Q: What does MACE-MPA-0 (machine-learned potential) give for TiHf2NbO8 (space group Cmmm)?
A: The lowest optical-branch frequency at the BZ center (negative for an imaginary mode) is -47.45 1/cm.

Task: estimate the GGA-PBEsol result for the (100) β-WP2 surface (6.3 Å thick film).
Answer: E_surf 2.6 J/m²

Q: What does r²SCAN give for the (100) Ba2CaS3 surface (space group Immm) (8.6 Å thick film)?
A: The E_surf is 0.8 J/m².

Task: estimate the MACE-MPA-0 (machine-learned potential) result for the (10-10) NaLuSe2 surface (space group R-3m) (10.4 Å thick film).
Answer: E_surf 1.1 J/m²

Q: What does HSE give for Cs(K) in K2CuSb (space group Cmcm) (1 out of 16)?
A: The calculated largest energy gap near the Fermi level is 1.736 eV and the calculated gap between the highest occupied and lowest unoccupied levels is 1.736 eV.

Task: estimate the GGA-PBEsol result for TiSb (space group P213).
Answer: calculated energy band gap 0.0 eV

Task: estimate the HSE result for V(Hf)^0 in Hf4Ru7Si6 (space group Im-3m) (34-atom simulation cell, with respect to the elemental phases) (remark: doubtful: it includes the strain energy of another functional's geometry).
Answer: defect formation energy 5.6 eV

Task: estimate the r²SCAN result for a neutral Sn vacancy (site 2 of 3) in Ba2AgZn3Sn4 (space group P-4m2) (30-atom cell, from the pure elements).
Answer: defect formation energy 0.7 eV

Q: What does HISS give for a film with its surfaces parallel to the (0001) planes of Ir2In3 (around 11 Å in thickness)?
A: The vacuum work function is 4.5 eV.

Q: What does BLYP give for a (0001) film of Mg6Ir2Rh (about 8 Å thick (on the ordered crystal's own axes), with Ag for the outermost Mg)?
A: The electronic DOS in a window of about ±0.2 eV centered on the Fermi energy is 0.567 states/eV per atom.

Q: What does GGA-PBEsol give for the (10-10) Sc3Ir2Co surface (space group P-3m1) (7.7 Å thick film)?
A: The vacuum work function is 3.5 eV.

Q: What does HSE give for a film with its surfaces parallel to the (010) planes of TiNb3Ga2 (ca. 13 Å thick, in the ordered crystal's own setting, outermost Ga sites occupied by Zn)?
A: The calculated energy band gap is 0.0 eV.